## Ti2Ag5 [I4/mmm]
GGA-PBEsol results
density of states N(E) averaged over approximately E_F ± 0.2 eV: 0.448 states/eV per atom

## W2MoRh [R-3m]
HSE results
density of states N(E) averaged over approximately E_F ± 0.2 eV: 0.858 states/eV per atom
average band velocity magnitude at E_F: 4.746 10⁵ m/s

## PdPt4 [C2/m], [010] axis strained uniaxially by +1%
DFT-LDA results
density of states N(E) averaged over approximately E_F ± 0.2 eV: 1.901 states/eV per atom

## hexagonal C40 titanium disilicide, (10-10)-plane biaxial strain: +2%
GGA-PBEsol results
density of states N(E) averaged over approximately E_F ± 0.2 eV: 0.415 states/eV per atom
E_strained − E_unstrained: 12.95 meV atom⁻¹
direction-averaged in-plane stress σ_ip (positive for tension): 7.478 GPa

## FeCo2Ge4 [C2/m], (001)-plane biaxial strain: +1.6%
GGA-PBEsol results
density of states N(E) averaged over approximately E_F ± 0.2 eV: 0.580 states/eV per atom
spin polarisation near the Fermi level: -21.36 %
largest local magnetic moment (spin contribution): 0.366 Bohr magnetons
E_strained − E_unstrained: 5.202 meV atom⁻¹
direction-averaged in-plane stress σ_ip (positive for tension): 3.475 GPa

## Y2W [I4/mmm]
HSE03 results
density of states N(E) averaged over approximately E_F ± 0.2 eV: 1.303 states/eV per atom
average band velocity magnitude at E_F: 3.598 10⁵ m/s

## CuAu5In2 [Pmm2], +1% biaxial strain in the (010) plane
r²SCAN results
remark: doubtful: the k-mesh, or the interpolation on it, may be too coarse
density of states N(E) averaged over approximately E_F ± 0.2 eV: 0.298 states/eV per atom

## Fe2Li6CuAg [Cm], at the lattice parameters of Fe2Pd6CuAg
v2-sregTM results
density of states N(E) averaged over approximately E_F ± 0.2 eV: 0.470 states/eV per atom
spin polarisation near the Fermi level: -31.06 %
largest local magnetic moment (spin contribution): 2.621 Bohr magnetons

## Hf4Mo [R-3m], at the lattice parameters of Ta4Mo
GGA-PBEsol results
density of states N(E) averaged over approximately E_F ± 0.2 eV: 1.000 states/eV per atom
G_VRH: 64.13 GPa
polycrystalline Young's modulus (Hill): 174.3 GPa
stiffness matrix element C11: 299.5 GPa
stiffness matrix element C12: 168.8 GPa
stiffness matrix element C13: 150.9 GPa

## Hf3Zr3GaBi2 [P-62m], (11-20)-plane biaxial strain: +1.5%
r²SCAN results
density of states N(E) averaged over approximately E_F ± 0.2 eV: 0.335 states/eV per atom
E_strained − E_unstrained: 5.681 meV atom⁻¹
direction-averaged in-plane stress σ_ip (positive for tension): 2.717 GPa

## UFeAl [P-62m]
PBEsol+SOC results
remark: doubtful
density of states N(E) averaged over approximately E_F ± 0.2 eV: 1.834 states/eV per atom
largest local magnetic moment (spin contribution): 0.433 Bohr magnetons
largest orbital moment magnitude on any atom: 0.409 Bohr magnetons

## NbPtSSe3 [P3m1]
LDA (VWN) results
density of states N(E) averaged over approximately E_F ± 0.2 eV: 0.453 states/eV per atom

## B4N2AsSb [P-4m2]
HSE results
density of states N(E) averaged over approximately E_F ± 0.2 eV: 0.064 states/eV per atom

## CoNiGe2Si2 [R3m], +2% biaxial strain in the (0001) plane
rMS-RPBEl results
density of states N(E) averaged over approximately E_F ± 0.2 eV: 0.221 states/eV per atom

## In2Al2P3Sb [R3m], -3% biaxial strain in the (11-20) plane, other dimensions held
GGA-PBEsol results
density of states N(E) averaged over approximately E_F ± 0.2 eV: 0.106 states/eV per atom
E_strained − E_unstrained: 22.41 meV atom⁻¹
direction-averaged in-plane stress σ_ip (positive for tension): -5.046 GPa

## Sc2TeS [P4/mmm]
r²SCAN results
density of states N(E) averaged over approximately E_F ± 0.2 eV: 0.666 states/eV per atom
average band velocity magnitude at E_F: 5.647 10⁵ m/s
G_VRH: 39.13 GPa
polycrystalline Young's modulus (Hill): 100.9 GPa
stiffness matrix element C11: 132.2 GPa
stiffness matrix element C12: 82.86 GPa

## Cu7Cd [Fm-3m], at 20 GPa
GGA-PBEsol results
density of states N(E) averaged over approximately E_F ± 0.2 eV: 0.291 states/eV per atom

## TaTi2S2Se4 [Cm]
PBEsol+SOC results
density of states N(E) averaged over approximately E_F ± 0.2 eV: 0.454 states/eV per atom

## Cd3Y3AgCuZn [P-6]
mBEEF results
density of states N(E) averaged over approximately E_F ± 0.2 eV: 0.685 states/eV per atom

## HfTa2SiC4 [P3m1]
HSE results
density of states N(E) averaged over approximately E_F ± 0.2 eV: 0.420 states/eV per atom
G_VRH: 68.10 GPa
polycrystalline Young's modulus (Hill): 183.0 GPa
stiffness matrix element C11: 308.4 GPa
stiffness matrix element C12: 149.3 GPa
stiffness matrix element C13: 143.8 GPa

## Ta3Ag2 [I4/mmm]
rev-vdW-DF2 results
density of states N(E) averaged over approximately E_F ± 0.2 eV: 0.612 states/eV per atom

## CaPdCuGa2 [I-4m2], at 2.5 GPa
mTASK results
density of states N(E) averaged over approximately E_F ± 0.2 eV: 0.386 states/eV per atom

## HfTiGe [P4/nmm]
SCAN+rVV10 results
density of states N(E) averaged over approximately E_F ± 0.2 eV: 0.750 states/eV per atom

## Nb3Al4 [Immm]
GGA-PBEsol results
density of states N(E) averaged over approximately E_F ± 0.2 eV: 0.524 states/eV per atom

## Ti2Al [Cmcm]
LDA+SOC results
density of states N(E) averaged over approximately E_F ± 0.2 eV: 0.958 states/eV per atom

## PtTaNbTe6 [Cm], +3% biaxial strain in the (001) plane, other dimensions held
rVV10 results
density of states N(E) averaged over approximately E_F ± 0.2 eV: 0.293 states/eV per atom
E_strained − E_unstrained: 11.64 meV atom⁻¹
direction-averaged in-plane stress σ_ip (positive for tension): 1.981 GPa

## Pt2Al3 [P6_3/mmc], at 3 GPa
HSE results
density of states N(E) averaged over approximately E_F ± 0.2 eV: 0.341 states/eV per atom

## PdAu2F5 [C2/m], uniaxial [100] strain of +2%, laterally clamped
rev-vdW-DF2 results
remark: doubtful
density of states N(E) averaged over approximately E_F ± 0.2 eV: 0.391 states/eV per atom

## Fr2AgCl6 [Fm-3m]
mBEEF results
density of states N(E) averaged over approximately E_F ± 0.2 eV: 0.680 states/eV per atom

## Ag4Ru5 [I4/mmm]
DFT-LDA results
density of states N(E) averaged over approximately E_F ± 0.2 eV: 0.880 states/eV per atom

## Fe4CoSn2 [R-3m]
r²SCAN results
density of states N(E) averaged over approximately E_F ± 0.2 eV: 0.492 states/eV per atom
spin polarisation near the Fermi level: -31.66 %
largest local magnetic moment (spin contribution): 2.756 Bohr magnetons

## Zr2Fe2RhPdAl2 [P-4m2], at the lattice parameters of Ti2Fe2RhPdAl2
HSE12s results
density of states N(E) averaged over approximately E_F ± 0.2 eV: 0.305 states/eV per atom